Calculated properties

- a free-standing (10-10) film of 6 cation layers cut from wurtzite (P63mc) ZnO, 2×1 cell, with 1 H2O taken up on each face per 34 Å² cell: r2SCAN+rVV10 (remark: not checked against measurements) mean bond length in cation layer 1 (counted from the surface, mean of both faces) 1.951 Å, mean bond length in cation layer 2 (counted from the surface, mean of both faces) 1.970 Å, mean bond length in cation layer 3 (counted from the surface, mean of both faces) 1.969 Å
- wurtzite GaN (P63mc), Sb on N's site, in its lowest form at each charge: r2SCAN (remark: the spin is unsure; not checked against measurements) transition level above valence band (+2/+1) 0.18 eV, pressure coefficient of the transition level's height above the valence band (+2/+1) -1 meV/GPa, pressure coefficient of the transition level's depth below the conduction band (+2/+1) 36 meV/GPa
- HfB2 (P6/mmm), Cu in solid solution, rich limits from the elemental reference phases or the onset of spontaneous vacancy formation, neglecting secondary compound phases: r2SCAN (remark: this method missed its lab check; may not be converged with the cell's size; this route is in doubt) equilibrium activation energy of diffusion by Hf vacancies, from its most stable site (Hf-rich) 13.33 eV, equilibrium activation energy of diffusion by Hf vacancies, from its most stable site (B-rich) 6.10 eV
- Mg2Tl (P-62m), structure optimized with r2SCAN: LAK + Boltzmann transport with a constant mean free path (remark: the same calculation in r2SCAN missed its lab check; a component's sign depends on the scattering that is assumed) ordinary weak-field Hall coefficient at 295 K (negative if electron-like) (field along a) 1.81 ×10⁻¹⁰ m³/C, ordinary weak-field Hall coefficient at 295 K (negative if electron-like) (field along c) -0.236 ×10⁻¹⁰ m³/C, ordinary weak-field Hall coefficient at 295 K (negative if electron-like) (averaged over directions) 1.13 ×10⁻¹⁰ m³/C
- gas-phase reaction Sn(NEt2)4 + H2S → Sn(NEt2)3(SH) + HNEt2: PBE0-D3(BJ) (remark: not checked against measurements) reaction enthalpy at 298 K -73.9 kJ/mol, reaction entropy at 298 K and 1 bar 57 J/(mol K)
- the gas-phase dissociative ionization e⁻ + B(allyl)Me2 → BMe2 + allyl⁺ + 2 e⁻: ωB97M-V//ωB97X-D3(BJ) (remark: not checked against measurements) thermochemical threshold energy at 0 K 11.80 eV
- Cu Σ5 (001) twist GB (fcc) with Mg, A = 0.64 nm² per solute: RPBE (remark: the same calculation in r2SCAN missed its lab check) segregation energy from a substitutional site in bulk Cu (negative if bound) (most stable site) -0.41 eV
- InAs (F-43m) at a substitutional Sn doping level of 5.6×10²⁰ cm⁻³ (In-site dopant fraction x = 3.12%), regular array of uncharged dopant atoms, r2SCAN+rVV10-optimized cell of the undoped host, spin-orbit effects omitted: LAK on r2SCAN geometries (remark: not checked against measurements; the Fermi level is uncertain; the sampled k-points may miss some valleys) Fermi level above the conduction band edge 1.172 eV
- BN (F-43m), Sn solute atom at an N lattice site, coherent TB on (111),, rotation twin, q = -1: r2SCAN Bader charge of Sn (on the site nearest the fault plane) 0.55 e, distance from Sn to its nearest atom (on the site nearest the fault plane) 1.926 Å, Bader charge of Sn (far from the fault) 0.56 e, distance from Sn to its nearest atom (far from the fault) 1.923 Å
- (101)-oriented α-cristobalite SiO2 with a single-silanol surface concentration of 4.9 × 10¹⁴ cm⁻², Hf atom (in C3H10HfNO2; bonded to 2 O and N, and to 2 O of the surface) of the adsorbed product of the step O-Hf(NEtMe)2(OH)* + H2O → O-Hf(NEtMe)(OH)2* + HNEtMe (earlier: Hf(NEtMe)4 binds at O-H and loses NEtMe as HNEtMe, then H2O replaces the grafted group's NEtMe with OH, releasing HNEtMe), coverage = 0.61/nm2: r2SCAN on r2SCAN+rVV10 geometries (remark: the product may have lower forms) Bader charge of Hf (ground state) 2.54 e, Bader charge of Hf (with the core hole, counting its charge) 2.66 e, adsorbate's gain of Bader electrons with the core hole (which overstates the charge transfer) 0.27
- reaction Ru(dmbd)(CO)3* + O* → Ru(CO)3* + CH3C(CH2)C(CH2)(CH3)O* on Ru(0001), dmbd: 2,3-dimethylbutadiene: rev-vdW-DF2 (remark: this method puts whole depositions too far uphill; a ligand is bound by another atom than usual) reaction energy (each species adsorbed separately) 0.79 eV
- an extra Cd atom in hydrogenated amorphous silicon nitride (SiN:H) with 20% H, charge +1, Fermi level at mid-gap, mean over cells' lowest sites: DD-PBE0 on r2SCAN geometries (remark: not checked against measurements; the glass is a bond-switching model; the guest binds to a flaw of the glass in some cells) solution energy (against a free Cd atom) 1.19 eV
- TiAl (P4/mmm), unsupported 0.7-nm-thick nanosheet with (110) faces, made, indices of the four-atom cell, 5 atomic layers, both faces Al-terminated, 300 K, current along [1-10], by projection on atomic spheres: r2SCAN (remark: magnetic here, unlike the bulk, perhaps spuriously; functionals differ widely on its moments) share of the ballistic conductance (layer 1 from the top, Al) 5.1 %, share of the ballistic conductance (layer 2 from the top, Ti) 43.1 %, share of the ballistic conductance (layer 3 from the top, Al) 3.6 %
- CH3N(CH)CH2 on Ir(111): RPBE//rev-vdW-DF2 (remark: the same calculation in rev-vdW-DF2 missed its lab check) formation energy (against CH4(g), NH3(g) and H2(g)) 3.76 eV
- amorphous Si3N4 network, reaction Si-N + H2S → Si-SH + H-N of one molecule with one Si-N bond, one bond chosen for a low-lying TS, d(Si–N) = 1.78 Å, ∠Si–N–Si = 108° and 112° from this bond, 4 N on the attacked Si, 3 Si on the leaving N: rev-vdW-DF2 on r2SCAN+rVV10 geometries (remark: the same calculation in r2SCAN+rVV10 missed its lab check on reaction energies; a learned potential made the glass; other bonds change too; the molecule splits at another bond first; the attacked bond doesn't fully break) reaction energy (from the free gas and the empty glass, negative if favourable) 2.32 eV
- LaPdP (P63/mmc), structure optimized with r2SCAN: r2SCAN product ρλ of resistivity and mean free path (constant mean free path, along a) 53.5 ×10⁻¹⁶ Ω m², product ρλ of resistivity and mean free path (constant mean free path, along c) 157 ×10⁻¹⁶ Ω m², product ρλ of resistivity and mean free path (constant mean free path, from the conductivity's mean over directions) 68.6 ×10⁻¹⁶ Ω m²
- Si, substitutional N atom complexed with a substitutional Au atom (N_Si–Au_Si), charge 0, spin 1, about C3v symmetry, nucleus: Si with 4 Si at 2.35 to 2.36 Å, 5.92 Å from the atom with the most spin, mean of 6 alike: DD-PBE0 on HSE06 geometries (remark: the ground state is unsure; the isotropic part lacks core polarization) isotropic ²⁹Si hyperfine coupling a -11.1 MHz, axial ²⁹Si hyperfine coupling b (A∥ = a + 2b) -2.19 MHz
- polar orthorhombic Hf0.5Zr0.5O2 whose cation sites are 3.12% Gd and 3.12% Sc, with 1.56% of the O sites vacant to compensate, zero stress, one Hf15Zr15GdScO63 SQS supercell, coherent switching, oxygen moving across the cation planes, Pbcm pathway: r2SCAN+rVV10 mean travel of the anions relative to the cations 0.706 Å, effective charge of an anion over its travel -2.02 e
- amorphous HfO2 with 6.7×10¹⁴ OH/cm², tricarbonyl(trimethylenemethane)ruthenium adsorbed on a full inhibitor layer of acetic acid (bound by AcOH + OH* → C2H3O2* + H2O; 6.7 per nm²), supercell area 1.19 nm², p_gas = 10 Pa: transition-state theory on HSE06-D3(BJ)//r2SCAN+rVV10 (remark: not checked against measurements; one patch of a glass that a learned potential made; with estimated vibrations) log10 of the equilibrium fractional coverage by the intact molecule, ignoring reactions (250 °C) -8.2
- COH adspecies on the Si termination of NbSi2(10-12): RPBE//rev-vdW-DF2 (remark: the same calculation in rev-vdW-DF2 missed its lab check) formation energy (against CH4(g), H2O(g) and H2(g)) 2.43 eV
- amorphous indium gallium zinc oxide with an atomic ratio of In:Ga:Zn = 2:1:1, Zn atom (neighbours O at 1.92, 1.98, 1.99 and 2.06 Å; nearest metal Zn at 2.71 Å), pristine, quenched model 6: LAK ΔSCF on r2SCAN geometries (remark: not checked against measurements; a learned potential made the glass) core-level Zn 2p binding-energy shift (relative to its element's mean in the defect-free film) -0.01 eV
- gas-phase reaction Rh(allyl)(chd) + H2 → RhH(chd) + propene, chd: 1,3-cyclohexadiene: PBE0-D3(BJ) magnitude of the transition state's imaginary frequency 1224 cm-1, H-H distance in the transition state (breaking bond) 0.998 Å, Rh-C distance in the transition state (breaking bond) 3.249 Å, C-H distance in the transition state (forming bond) 1.504 Å, Rh-H distance in the transition state (forming bond) 1.732 Å
- F at the S position paired with a vacancy of S across the layer in a free-standing 2H-MoS2 monolayer: r2SCAN+rVV10 (remark: not checked against measurements) formation energy when neutral (from F2 gas and α-S) 2.00 eV
- amorphous indium gallium zinc oxide with an atomic ratio of In:Ga:Zn = 2:1:3, O atom (bonded to 3 In and 1 Zn; to 2 In and 2 Zn without the defect; 3.05 Å from the defect) at interstitial H (charge +1; as a hydroxyl; nearest metals Zn at 2.5 Å, In at 2.7 Å, In at 2.7 Å, In at 2.7 Å and Zn at 2.9 Å): r2SCAN (remark: such values missed their lab check; a learned potential made the glass; includes a lasting rearrangement of the glass) quadrupole coupling C_Q of ¹⁷O 1.98 MHz, field-gradient asymmetry η 0.20
- MoCl4 adsorbed on Mo(110) precovered with 6.2 O per nm², 1.12 nm² cell: rev-vdW-DF2 (remark: the layer rearranges into a higher form than its reference, and a lower one may exist; it may split as it lands) shortest bond from adsorbate Mo to surface Mo 2.55 Å, shortest bond from adsorbate Cl to surface Mo 2.48 Å, longest Mo-Cl bond length within the adsorbate 2.53 Å
- free pair of neutral lithium and aluminum atoms, lowest potential curve found, separated-atom asymptote set to zero: scalar-relativistic Hartree-Fock (remark: not checked against measurements) interaction energy (0.25 Å apart) 643.5 eV, interaction energy (0.3 Å apart) 459.8 eV, interaction energy (0.35 Å apart) 345.6 eV, interaction energy (0.4 Å apart) 263.1 eV, interaction energy (0.45 Å apart) 200.0 eV, interaction energy (0.5 Å apart) 152.3 eV
- W(110) (clean surface), reaction C4H12NSi* + H2O → C4H13NOSi + H* at a full inhibitor layer of bis(dimethylamino)dimethylsilane (bound by SiMe2(NMe2)2 → SiC4H12N* + C2H6N*; 1.3 per nm²), supercell area 1.48 nm², p_gas = 10 Pa: transition-state theory on optB88-vdW//r2SCAN+rVV10 (remark: r2SCAN+rVV10 missed its lab check on layers' densities and losses; the loss may only thin the layer) log10 of the net rate per site in s⁻¹, ignoring competing reactions (150 °C) -2.4, log10 of the net rate per site in s⁻¹, ignoring competing reactions (250 °C) 1.1, log10 of the net rate per site in s⁻¹, ignoring competing reactions (350 °C) 1.1, log10 of the net rate per site in s⁻¹, ignoring competing reactions (450 °C) 1.1
- bare TiN(100), reaction BuCHCH2 → C6H11* + H* (by C-H scission, on the surface's metal atoms; BuCHCH2 = 1-hexene), 1.16 nm² cell: optB88-vdW//r2SCAN+rVV10 (remark: not checked against measurements) reaction energy (from the separated reactants to the adsorbed products) -0.34 eV
- Hf-O bond-breaking step in the wet etch of HfF3-OSi(OH)3 (cluster model of Hf silicate) by aqueous H2O2 (O-O bond retained), 3 additional explicit water molecules, 1 M etchant, pathway in which the metal first binds the incoming group: ωB97M-V/SMD//B3LYP-D4 (remark: this method missed its lab check; the change with temperature is unreliable; the metal has fewer neighbors than in many solids, so may react far more easily than its film; the metal may hold too few waters; ωB97M-V's barriers on metals are below measured ones; forms with a further bridge, which can be much lower, were left out) Gibbs energy barrier at 80 °C (largest rise from the reactants or any minimum reached first) 61.7 kJ/mol, log10 of the Eyring rate per bond in s⁻¹ (80 °C, 1 mol/L of etchant) 3.7
- PtSe2 on HfSe2 (antiparallel heterobilayer, AbC AcB stacking), sites labeled bottom to top, uppercase for anions and lowercase for cations, strained to the same lattice parameter: LDA (remark: not checked against measurements) valence band maximum relative to the vacuum above -5.618 eV, conduction band minimum relative to the vacuum above -5.328 eV
- Br/Pt(111) with 11.2 Br atoms nm⁻² adsorbed on the originally clean surface, reaction Br(g) → Br(surface), 0.80 nm^2 surface supercell: RPBE//r2SCAN+rVV10 (remark: r2SCAN+rVV10 missed its lab check; a rebuilt layer, which a real surface needn't reach; r2SCAN+rVV10's magnetism here may be an artefact) mean reaction energy (from zero up to this coverage) -1.65 eV
- the transition state of the gas-phase oxidative addition Ru(CO)4 + Si2H6 → Ru(SiH3)2(CO)4, singlet path: ωB97X-D3(BJ) magnitude of the imaginary frequency 437 cm-1, total Hirshfeld charge on the first reactant's atoms 0.09 e